With r²SCAN+rVV10, we obtain for the band of the Si-O stretch of OH bonded to Si (mixed with the bend of OH bonded to Si; motion of the slab's own bonds; the lower in wavenumber of 2 such; one mode per cell) at the reacting site after the step Hf-O-H* + SiMe3(NMe2) → Hf-O-SiMe3* + HNMe2 (earlier: HfCl4 binds at O-H and loses Cl as HCl, then H2O replaces the grafted group's Cl with OH, releasing HCl (three times)) on OH-terminated α-cristobalite SiO2(101) with 4.9 single Si-OH groups per nm² (supercell cross-section 1.6 nm²) (remark: the product may have lower forms) a mean length of the stretching bonds of 1.628 Å, a Cartesian force constant between the bond's two atoms (along the bond) of 26.5 eV/Å² and a share of the named motion in the band of 45 %.